K2Rh2Se3S (Cm) by DFT-PBEsol → incompressibility 61 GPa
RuPt<sub>2</sub>Ni<sub>2</sub>Al<sub>5</sub> (P4mm) by PET-OMat-S (machine-learned potential) → incompressibility 174 GPa